Task: estimate the HSE06, of the electrons alone, at long wavelengths result for Ga$_{2}$O$_{7}$Si$_{2}$ (C2/m).
Answer: optical anisotropy Δn 0.061 and refractive index 1.766

Q: What does PBEsol+U, on the structure from r2SCAN+U, of the electrons alone, at long wavelengths give for Mn2InW3Se8 (Cm) (remark: relaxed again into space group C2/m, with a volume 10% larger than its try's)?
A: The optical anisotropy Δn is 0.022 and the refractive index is 2.782.